{"compound": "monoclinic (H3O)2(N2O5)(NO3)2", "space_group": "No. 5", "method": "r²SCAN+rVV10", "shear modulus μ [GPa]": 5, "modulus of elasticity [GPa]": 13}
{"compound": "orthorhombic K3VSe4", "space_group": "No. 19", "method": "r²SCAN+rVV10", "shear modulus μ [GPa]": 8, "modulus of elasticity [GPa]": 22}
{"compound": "rhombohedral Ti3Au2C2", "space_group": "No. 166", "method": "r2SCAN meta-GGA", "shear modulus μ [GPa]": 78, "modulus of elasticity [GPa]": 203}
{"compound": "Er6Ni5Si5I", "space_group": "P-6m2", "method": "r2SCAN meta-GGA", "shear modulus μ [GPa]": 41, "modulus of elasticity [GPa]": 107}
{"compound": "Sc4Hf3O12", "space_group": "P-1", "method": "r2SCAN meta-GGA", "shear modulus μ [GPa]": 81, "modulus of elasticity [GPa]": 214}
{"compound": "rhombohedral Zn2Mn3O8", "space_group": "No. 166", "method": "r²SCAN+U", "shear modulus μ [GPa]": 58, "modulus of elasticity [GPa]": 155}
{"compound": "rhombohedral TiW3C4", "space_group": "No. 160", "method": "r2SCAN meta-GGA", "shear modulus μ [GPa]": 264, "modulus of elasticity [GPa]": 638}
{"compound": "Y4Rh3Pt9", "space_group": "Pm-3n", "method": "r2SCAN meta-GGA", "shear modulus μ [GPa]": 80, "modulus of elasticity [GPa]": 209}